Computed values

According to r2SCAN, hexagonal NbPtAl (P-62m, no. 189) has a net moment of 0.0 μB per atom. According to r2SCAN, monoclinic Be7HgPo6Te2 (C2, no. 5) has a net moment of 0.0 μB per atom. According to r2SCAN, Ru2AlAs (P21) has a net moment of 0.0 μB per atom. According to r2SCAN, Zr2Co3Al (P4332) has a net moment of 0.6 μB per atom. According to r2SCAN, orthorhombic SrAgAsO4 (Cmcm, no. 63) has a net moment of 0.0 μB per atom. According to rev-vdW-DF2, hexagonal GeAs2Te4 (P6_3mc, no. 186) has a net moment of 0.0 μB per atom. According to r2SCAN, CaY2Be2P4ON10 (P4bm) has a net moment of 0.0 μB per atom. According to r2SCAN, orthorhombic CuZrTaS5 (Cmc2_1, no. 36) has a net moment of 0.0 μB per atom.